First-principles data

Task: estimate the DFT (r2SCAN) result for LaFeRuSi$_{2}$ [I$\bar{4}$m2].
Answer: bulk elastic modulus 117 GPa